Formula  System  Functional  Remark  Result
SiGe oxide etching by OH⁻(aq) (cluster Ge(OH)3-OSiH3, Ge-O bond broken)  1 further explicit water, etchant at 1 mol/L, associative path  DLPNO-CCSD(T)/CBS//B3LYP-D4 plus ωB97M-V/SMD solvation  this method missed its lab check; with so few waters the barrier may be far off  largest free energy barrier at 25 °C measured from the reactants or any preceding minimum 42.1 kJ mol⁻¹; log10 k (Eyring, per bond, k in s⁻¹, 25 °C, 1 M etchant) 5.4
acetic acid-aided breaking of the Si-N bond in Si(NHSiH3)2F-NHSiH3, a cluster representing silicon nitride, by water in aqueous solution  3 further explicit waters, etchant at 1 mol/L, associative path  r²SCAN-D4/SMD//B3LYP-D4  this method missed its lab check; ωB97M-V's Si-N barriers are far below those from measured etch rates  largest free energy barrier at 25 °C measured from the reactants or any preceding minimum 39.2 kJ mol⁻¹; log10 k (Eyring, per bond, k in s⁻¹, 25 °C, 1 M etchant) 5.9
Si-O bond-breaking step in wet etching of SiGe (modeled by the SiH2(GeH3)-OH cluster) by liquid water  3 further explicit waters, in pure water, an alternative to the lowest path found, direct path with no adduct  PBE0-D3(BJ)/SMD//B3LYP-D4  this method missed its lab check  largest free energy barrier at 25 °C measured from the reactants or any preceding minimum 83.7 kJ mol⁻¹
the aqueous cleavage of the Ge-Ge bond of Ge(OH)2-Ge on an edge of a ten-atom cage cut from germanium and capped with H, as on a (100) face (a cluster model of germanium) by water  3 further explicit waters, in pure water, an alternative to the lowest path found, direct path with no adduct  ωB97M-V/SMD//B3LYP-D4  this method missed its lab check; ωB97M-V's barriers for Ge and SiGe are far above those from measured etch rates  largest free energy barrier at 25 °C measured from the reactants or any preceding minimum 133.1 kJ mol⁻¹
H3O⁺-assisted hydrolysis of Zr(OH)3–OZr(OH)3 (a cluster mimicking ZrO2) at the Zr–O bond in water  4 further explicit waters, etchant at 1 mol/L, hydrolysis  ωB97M-V/SMD//B3LYP-D4  this method missed its lab check; the metal has fewer neighbors than in many solids, so may react far more easily than its film; the metal may hold too few waters; ωB97M-V's barriers on metals are below measured ones; forms with a further bridge, which can be much lower, were left out  largest free energy barrier at 25 °C measured from the reactants or any preceding minimum 55.1 kJ mol⁻¹; log10 k (Eyring, per bond, k in s⁻¹, 25 °C, 1 M etchant) 3.1
the aqueous cleavage of the Ga-N bond of GaCl2(H2O)-NHGa(OH)2(H2O) (a cluster model of GaN) by HF  3 further explicit waters, etchant at 1 mol/L, a path on which the metal first binds the new group  ωB97M-V/SMD//B3LYP-D4  this method missed its lab check; the metal has fewer neighbors than in many solids, so may react far more easily than its film; the metal may hold too few waters; ωB97M-V's barriers on metals are below measured ones; forms with a further bridge, which can be much lower, were left out  largest free energy barrier at 25 °C measured from the reactants or any preceding minimum 56.9 kJ mol⁻¹; log10 k (Eyring, per bond, k in s⁻¹, 25 °C, 1 M etchant) 2.8
the aqueous cleavage of the Si-H bond of SiH2(CH3)-H (a cluster model of hydrogen-rich SiC or SiCO) by OH⁻  3 further explicit waters, etchant at 1 mol/L, an alternative to the lowest path found, associative path  PBE0-D3(BJ)/SMD//B3LYP-D4  this method missed its lab check  largest free energy barrier at 25 °C measured from the reactants or any preceding minimum 79.4 kJ mol⁻¹
reaction Si(OH)3-SiH2F + OH⁻ (Si-Si cleavage, aqueous, Si cluster model)  3 further explicit waters, etchant at 1 mol/L, associative path  PBE0-D3(BJ)/SMD//B3LYP-D4  this method missed its lab check  largest free energy barrier at 25 °C measured from the reactants or any preceding minimum 53.4 kJ mol⁻¹; log10 k (Eyring, per bond, k in s⁻¹, 25 °C, 1 M etchant) 3.4
HF etching of the Si–O bond of Si(CH3)2–O in the cyclic cluster Si(CH3)2O(SiH2O)3 modelling a low-k organosilicate, in aqueous solution  3 further explicit waters, etchant at 1 mol/L, associative path  ωB97M-V/C-PCM//B3LYP-D4  this method missed its lab check  largest free energy barrier at 25 °C measured from the reactants or any preceding minimum 108.5 kJ mol⁻¹; log10 k (Eyring, per bond, k in s⁻¹, 25 °C, 1 M etchant) -6.2
aqueous oxidation of the Si-Si bond of SiH2(NH2)-SiH3 (a cluster model of silicon-rich nitride) by HO2⁻  3 further explicit waters, etchant at 1 mol/L, multistep oxidation  r²SCAN-D4/SMD//B3LYP-D4  this method missed its lab check; probably overstates the barrier, as another protonated group would leave first  Gibbs free energy barrier at 25 °C (largest rise from the reactants or any preceding minimum, including off-path minima) 39.1 kJ mol⁻¹; log10 k (Eyring, per bond, k in s⁻¹, 25 °C, 1 M etchant) 5.9
aq. HO2⁻ oxidation of GeH(OH)2-SiH3 (Ge-Si bond, cluster model for SiGe)  3 further explicit waters, etchant at 1 mol/L, multistep oxidation  r²SCAN-D4/SMD//B3LYP-D4  this method missed its lab check; ωB97M-V's barriers for Ge and SiGe are far above those from measured etch rates  Gibbs free energy barrier at 25 °C (largest rise from the reactants or any preceding minimum, including off-path minima) 15.2 kJ mol⁻¹
Ga–As oxidation by H2O2(aq) in GaAs modeled as the Ga(OH)2(H2O)-AsH2 cluster  3 further explicit waters, etchant at 1 mol/L, an alternative to the lowest path found, one-step oxidation  ωB97M-V/SMD//B3LYP-D4  this method missed its lab check; probably too high, as this functional overestimates saddles with a long O-O bond; the metal has fewer neighbors than in many solids, so may react far more easily than its film; the metal may hold too few waters; ωB97M-V's barriers on metals are below measured ones  largest free energy barrier at 25 °C measured from the reactants or any preceding minimum 122.8 kJ mol⁻¹
Si-Si bond oxidation by H2O2 in water (silicon cluster model Si(SiH3)(OH)2-SiH3)  2 further explicit waters, etchant at 1 mol/L, multistep oxidation  LC-ωPBE-D3(BJ)/SMD//B3LYP-D4  this method missed its lab check  largest free energy barrier at 25 °C measured from the reactants or any preceding minimum 101.2 kJ mol⁻¹; log10 k (Eyring, per bond, k in s⁻¹, 25 °C, 1 M etchant) -4.9
breaking of the Si-O bond in a cluster model of SiO2, Si(OSiH3)F2-OSiH3, on reaction with HF2⁻ in the aqueous phase  no further explicit waters, etchant at 1 mol/L, associative path  ωB97M-V/C-PCM//B3LYP-D4  this method missed its lab check; with so few waters the barrier may be far off  largest free energy barrier at 25 °C measured from the reactants or any preceding minimum 69.5 kJ mol⁻¹; log10 k (Eyring, per bond, k in s⁻¹, 25 °C, 1 M etchant) 0.6
aqueous cleavage of the Sn-O bond of Sn(OH)3-OGa(OH)2(H2O) (a cluster model of an oxide of In, Ga, Zn or Sn, such as IGZO or ITO) by water  3 further explicit waters, in pure water, hydrolysis  PBE0-D3(BJ)/SMD//B3LYP-D4  this method missed its lab check; the metal has fewer neighbors than in many solids, so may react far more easily than its film; the metal may hold too few waters; ωB97M-V's barriers on metals are below measured ones; forms with a further bridge, which can be much lower, were left out  largest free energy barrier at 25 °C measured from the reactants or any preceding minimum 41.8 kJ mol⁻¹; lg(k/s⁻¹) per bond from Eyring theory in pure H2O at 25 °C 5.5
the aqueous cleavage of the Si-N bond of SiF3-N(SiH3)2 (a cluster model of silicon nitride) by F⁻  no further explicit waters, etchant at 1 mol/L, associative path  ωB97M-V/SMD//B3LYP-D4  this method missed its lab check; rough, as its top isn't a saddle; with so few waters the barrier may be far off; ωB97M-V's Si-N barriers are far below those from measured etch rates  largest free energy barrier at 25 °C measured from the reactants or any preceding minimum 165.2 kJ mol⁻¹; log10 k (Eyring, per bond, k in s⁻¹, 25 °C, 1 M etchant) -16.2; log10 of the bimolecular Eyring rate constant per bond (L mol⁻¹ s⁻¹, 25 °C, dilute limit) 4.3
HCl attack on an Al(OH)2(H2O)-PH2 cluster representing AlP with Al–P bond rupture in aqueous medium  3 further explicit waters, etchant at 1 mol/L, its parts already together, an alternative to the lowest path found, a path on which the metal first binds the new group  PBE0-D3(BJ)/SMD//B3LYP-D4  this method missed its lab check; the metal has fewer neighbors than in many solids, so may react far more easily than its film; the metal may hold too few waters; ωB97M-V's barriers on metals are below measured ones  largest free energy barrier at 25 °C measured from the reactants or any preceding minimum 39.0 kJ mol⁻¹
breaking of the Zr-O bond by HCl(aq) in zirconium silicate modeled as the cluster Zr(OSiH3)2(OH)-OSiH3  3 further explicit waters, etchant at 1 mol/L, its parts already together, an alternative to the lowest path found, a path on which the metal first binds the new group  LC-ωPBE-D3(BJ)/SMD//B3LYP-D4  this method missed its lab check; the metal has fewer neighbors than in many solids, so may react far more easily than its film; the metal may hold too few waters; ωB97M-V's barriers on metals are below measured ones; forms with a further bridge, which can be much lower, were left out  largest free energy barrier at 25 °C measured from the reactants or any preceding minimum 98.7 kJ mol⁻¹
aqueous cleavage of the Hf-O bond of Hf(OH)3-OZr(OH)3 (a cluster model of doped or mixed HfO2) by HF  3 further explicit waters, etchant at 1 mol/L, an alternative to the lowest path found, a path on which the metal first binds the new group  ωB97M-V/SMD//B3LYP-D4  this method missed its lab check; the metal has fewer neighbors than in many solids, so may react far more easily than its film; the metal may hold too few waters; ωB97M-V's barriers on metals are below measured ones; forms with a further bridge, which can be much lower, were left out  largest free energy barrier at 25 °C measured from the reactants or any preceding minimum 54.7 kJ mol⁻¹
water attack facilitated by NH3(aq) on the SiN_x model cluster Si(NH2)2F-N(SiH3)2 with rupture of the Si–N bond  3 further explicit waters, etchant at 1 mol/L, associative path  ωB97M-V/SMD//B3LYP-D4  this method missed its lab check; probably overstates the barrier, as another protonated group would leave first; ωB97M-V's Si-N barriers are far below those from measured etch rates  largest free energy barrier at 25 °C measured from the reactants or any preceding minimum 75.2 kJ mol⁻¹; log10 k (Eyring, per bond, k in s⁻¹, 25 °C, 1 M etchant) -0.4
HF-induced splitting of Y(OH)F(H2O)-OY(OH)2(H2O) (Y2O3 model cluster) at its Y–O bond with H3O⁺ as co-reactant under aqueous conditions  3 further explicit waters, etchant at 1 mol/L, its parts already together, an alternative to the lowest path found, a path on which the metal first binds the new group  ωB97M-V/SMD//B3LYP-D4  this method missed its lab check; the metal has fewer neighbors than in many solids, so may react far more easily than its film; the metal may hold too few waters; ωB97M-V's barriers on metals are below measured ones; forms with a further bridge, which can be much lower, were left out  largest free energy barrier at 25 °C measured from the reactants or any preceding minimum 55.8 kJ mol⁻¹
Ge–Si oxidation by H2SO5(aq) in SiGe modeled as the Ge(OH)3-SiH3 cluster  3 further explicit waters, etchant at 1 mol/L, its parts already together, multistep oxidation  ωB97M-V/C-PCM//B3LYP-D4  this method missed its lab check; ωB97M-V's barriers for Ge and SiGe are far above those from measured etch rates  largest free energy barrier at 25 °C measured from the reactants or any preceding minimum 74.4 kJ mol⁻¹; log10 of the per-bond transition state theory rate in s⁻¹ at 25 °C with 1 M preformed etchant complex -0.2
Si–N bond cleavage in the silicon nitride cluster model Si(OH)2F-NHSiH3 by two HF molecules in aqueous solution  3 further explicit waters, etchant at 1 mol/L, its parts already together, an alternative to the lowest path found, associative path  DLPNO-CCSD(T)/CBS//B3LYP-D4 plus ωB97M-V/SMD solvation  this method missed its lab check; ωB97M-V's Si-N barriers are far below those from measured etch rates  largest free energy barrier at 25 °C measured from the reactants or any preceding minimum 55.4 kJ mol⁻¹
reaction of GeF3-NHGe(OH)3 (a model cluster for the oxidized germanium nitride surface) with H2O2 in water that breaks the Ge–N bond without O–O cleavage  3 further explicit waters, etchant at 1 mol/L, associative path  r²SCAN-D4/SMD//B3LYP-D4  this method missed its lab check; rough, as its top isn't a saddle  Gibbs free energy barrier at 25 °C (largest rise from the reactants or any preceding minimum, including off-path minima) 49.5 kJ mol⁻¹; log10 k (Eyring, per bond, k in s⁻¹, 25 °C, 1 M etchant) 4.1